Simulation summary

r²SCAN predicts that Sc₂Gd₂Si₂C (space group #139) has a mean atoms-in-molecules (AIM) charge on Gd of 1.57 e, a mean atoms-in-molecules (AIM) charge on Sc of 1.60 e, a mean atoms-in-molecules (AIM) charge on Si of -2.10 e and a mean atoms-in-molecules (AIM) charge on C of -2.14 e.
r²SCAN gives GaIn₆Ca₂ (space group #65) a mean atoms-in-molecules (AIM) charge on Ca of 1.30 e, a mean atoms-in-molecules (AIM) charge on In of -0.43 e and a mean atoms-in-molecules (AIM) charge on Ga of 0.00 e.
r²SCAN predicts that Cr₃W₂B₄ (space group #14) has a mean atoms-in-molecules (AIM) charge on W of 0.88 e, a mean atoms-in-molecules (AIM) charge on Cr of 0.78 e and a mean atoms-in-molecules (AIM) charge on B of -1.03 e.
r²SCAN predicts that Ca3RhC4 (space group C2/m) has a mean atoms-in-molecules (AIM) charge on Ca of 1.44 e, a mean atoms-in-molecules (AIM) charge on Rh of -0.69 e and a mean atoms-in-molecules (AIM) charge on C of -0.91 e.
r2SCAN+U gives Mn₄ZnF₁₀ (space group #166) a mean atoms-in-molecules (AIM) charge on Zn of 1.54 e, a mean atoms-in-molecules (AIM) charge on Mn of 1.68 e and a mean atoms-in-molecules (AIM) charge on F of -0.82 e.
r²SCAN predicts that SnPd₃La₄ (space group #25) has a mean atoms-in-molecules (AIM) charge on La of 1.37 e, a mean atoms-in-molecules (AIM) charge on Pd of -1.39 e and a mean atoms-in-molecules (AIM) charge on Sn of -1.32 e.
r2SCAN+rVV10 predicts that Ba₃O₂Br₂ (space group #12) has a mean atoms-in-molecules (AIM) charge on Ba of 1.50 e, a mean atoms-in-molecules (AIM) charge on O of -1.44 e and a mean atoms-in-molecules (AIM) charge on Br of -0.81 e.
r²SCAN gives lithium uranyl phosphate (LiUO₂(PO₄)) (space group #2) a mean atoms-in-molecules (AIM) charge on Li of 0.92 e, a mean atoms-in-molecules (AIM) charge on U of 3.14 e, a mean atoms-in-molecules (AIM) charge on P of 3.89 e and a mean atoms-in-molecules (AIM) charge on O of -1.32 e.